Simulation summary

Within r²SCAN+rVV10, the (130) Ba4Sb2Te surface [Cc, no. 9] (remark: may be polar) is found to have an E_surf of 0.64 J/m^2.